{"compound": "La2NbSiN5", "space_group": "Ima2", "method": "G0W0@r²SCAN", "calculated direct–fundamental quasiparticle gap difference (G₀W₀, electron–hole interaction neglected) [eV]": 0.10}
{"compound": "orthorhombic NaSr2YSe4", "space_group": "Cmmm, #65", "method": "G0W0@r²SCAN", "calculated direct–fundamental quasiparticle gap difference (G₀W₀, electron–hole interaction neglected) [eV]": 0.03}
{"compound": "tetragonal CsNa2BP2", "space_group": "I4/mmm, #139", "method": "G0W0@r²SCAN", "calculated direct–fundamental quasiparticle gap difference (G₀W₀, electron–hole interaction neglected) [eV]": 0.06}
{"compound": "hexagonal NaSrP", "space_group": "P-62m, #189", "method": "G0W0@r²SCAN", "calculated direct–fundamental quasiparticle gap difference (G₀W₀, electron–hole interaction neglected) [eV]": 0.00}
{"compound": "tetragonal Ba2ZrSi2O8", "space_group": "P4bm, #100", "method": "G0W0@r²SCAN", "calculated direct–fundamental quasiparticle gap difference (G₀W₀, electron–hole interaction neglected) [eV]": 0.03}
{"compound": "CsLuO2", "space_group": "R-3m", "method": "G0W0@r²SCAN", "calculated direct–fundamental quasiparticle gap difference (G₀W₀, electron–hole interaction neglected) [eV]": 0.35}
{"compound": "rhombohedral NaGeCl3", "space_group": "R3c, #161", "method": "G0W0@r²SCAN", "calculated direct–fundamental quasiparticle gap difference (G₀W₀, electron–hole interaction neglected) [eV]": 0.04}
{"compound": "hexagonal BaCaAsH", "space_group": "P-6m2, #187", "method": "G0W0@r²SCAN", "calculated direct–fundamental quasiparticle gap difference (G₀W₀, electron–hole interaction neglected) [eV]": 0.00}
{"compound": "tetragonal Li3PS4", "space_group": "I-42m, #121", "method": "G0W0@r²SCAN", "calculated direct–fundamental quasiparticle gap difference (G₀W₀, electron–hole interaction neglected) [eV]": 0.00}
{"compound": "monoclinic K2Ti2O5", "space_group": "C2/m, #12", "method": "G0W0@r²SCAN", "calculated direct–fundamental quasiparticle gap difference (G₀W₀, electron–hole interaction neglected) [eV]": 0.03}
{"compound": "orthorhombic Cs3LiCl4", "space_group": "Amm2, #38", "method": "G0W0@r²SCAN", "calculated direct–fundamental quasiparticle gap difference (G₀W₀, electron–hole interaction neglected) [eV]": 0.00}
{"compound": "cubic Ba3SbI3", "space_group": "Pm-3m, #221", "method": "G0W0@r²SCAN", "calculated direct–fundamental quasiparticle gap difference (G₀W₀, electron–hole interaction neglected) [eV]": 0.00}
{"compound": "rhombohedral LuYCl6", "space_group": "R3, #146", "method": "G0W0@r²SCAN", "calculated direct–fundamental quasiparticle gap difference (G₀W₀, electron–hole interaction neglected) [eV]": 0.24}
{"compound": "orthorhombic InCl", "space_group": "Cmcm, #63", "method": "G0W0@r²SCAN", "calculated direct–fundamental quasiparticle gap difference (G₀W₀, electron–hole interaction neglected) [eV]": 0.12}
{"compound": "tetragonal RbCaAs", "space_group": "P4/nmm, #129", "method": "G0W0@r²SCAN", "calculated direct–fundamental quasiparticle gap difference (G₀W₀, electron–hole interaction neglected) [eV]": 0.16}
{"compound": "tetragonal KN3", "space_group": "I4/mcm", "method": "G0W0@r²SCAN", "calculated direct–fundamental quasiparticle gap difference (G₀W₀, electron–hole interaction neglected) [eV]": 0.00}